Computed values

r2SCAN gives indium dissolved at low concentration in W3Mo in Fm-3m a dilute heat of solution of In of 1.49 eV, a solution energy of In at the solubility limit of 1.56 eV and a misfit volume of In of 3.5 Å³.
r2SCAN, against HSE06's band edges predicts that Ba-site Ar (Ar_Ba) in BaBi2O6 in P-31m has a donor level below the CBM of 1.38 eV, an acceptor transition level relative to the valence band maximum of 1.47 eV and a deepest defect transition level, from the nearer of the VBM and CBM of 1.38 eV.
r2SCAN predicts that Pt7Sn8RuS8 in P1 has a largest local moment of 0.82 Bohr magnetons, a saturation magnetisation μ_0M_s of 0.00 T and an E(lowest non-FM order) − E(FM) of -13 meV per magnetic atom.
r2SCAN gives C in an interstitial position (C_i) in Ti3Pd12Hg in P4/mmm a single-atom carbon binding energy in the host of -1.68 eV, a lattice volume expansion due to a single carbon interstitial of 8.2 Å³ and a change in total magnetization of the cell upon insertion of one C atom of 0.00 Bohr magnetons.
PBEsol predicts that Sr2NiGe3(110) surface in Fmmm (without spin polarization) has a vacuum work function of 3.46 eV.
HSE06 gives Sb2OS2 in P4/nmm a calculated direct band gap of 0.46 eV.
r2SCAN gives V3Sb4 in C2/m a calculated energy gap of 0.00 eV.
r2SCAN predicts that ThCo2Ge2(001) surface in I4/mmm has an E_surf of 1.49 J/m2.